Formula & Symmetry & Functional & Result \\
\hline
tetragonal SnZrBa$_2$O$_6$ & P4/mmm & PBE & G$_{VRH}$ 89.93 GPa; aggregate Young's modulus Y (VRH) 223.0 GPa; c$_{11}$ 269.9 GPa; c$_{12}$ 77.41 GPa; c$_{13}$ 79.29 GPa \\
trigonal In$_5$BN$_6$ & P31m & PET-OMat-S+D3(BJ) (machine-learned potential) & G$_{VRH}$ 64.75 GPa; aggregate Young's modulus Y (VRH) 169.3 GPa; c$_{11}$ 230.1 GPa; c$_{12}$ 113.8 GPa; c$_{13}$ 91.06 GPa; c$_{33}$ 263.9 GPa \\